a-Si3N4 with 4.3 NH2/nm² and 4.3 NH/nm², reaction RuO4 → RuO4* (in which the surface's Si-N bond parts) at a full inhibitor layer of acetylacetone (enol) (bound by Hacac + NH2* → C5H7O2* + NH3; 3.4 per nm²), 1.16 nm² cell, gas at 10 Pa by transition-state theory on r2SCAN+rVV10 (remark: not checked against measurements; from a constrained structure, not a true saddle; its edge-sharing tetrahedra may be unusually reactive; one patch of a glass that a learned potential made; the final products' energy is unknown; the slab has a lower form; with estimated vibrations) => log10 of the net turnover frequency in s⁻¹ at 150 °C, neglecting competing reactions -27.5, log10 of the net turnover frequency in s⁻¹ at 250 °C, neglecting competing reactions -22.1, log10 of the net turnover frequency in s⁻¹ at 350 °C, neglecting competing reactions -18.4
bare buckled-dimer Si(100)-p(2×2) surface, band of the Si-O stretch of O bonded to Mo and Si (mixed with the Mo-O stretch of O bonded to Mo and Si; one mode per cell) at the reacting site after the step MoO2Cl2 → MoO2Cl* + Cl*, 1.2 nm² cell by GGA-PBEsol (remark: not checked against measurements; the product may have lower forms) => infrared intensity I_⊥ (per cell, field perpendicular to the surface plane) 13 km/mol
Cu(111) (clean surface), HfCl4 adsorbed on a full inhibitor layer of butylphosphonic acid (bound by BuPO3H2 → PC4H10O3* + ½ H2; 5.4 per nm²), 1.48 nm² cell by r2SCAN+rVV10 (remark: not checked against measurements) => molecular ΔE_ads (negative for binding) -0.32 eV
monoclinic ZnGaInO4 [P2/m], Al-vacancy pair (Al_{Zn}–V_{In}), Ga and Zn ordered in rows, charge -1, spin 1/2, on the In site with 6 O at a mean 2.19 Å, about Cs symmetry, nucleus: Ga with 5 O at 1.87 to 2.17 Å, 3.7 Å from the atom with the most spin, mean of 2 alike by HSE (remark: the isotropic part lacks core polarization) => ⁶⁹Ga isotropic hyperfine coupling -2.84 MHz, ⁶⁹Ga anisotropic hyperfine parameter b (A∥ = a + 2b) 0.38 MHz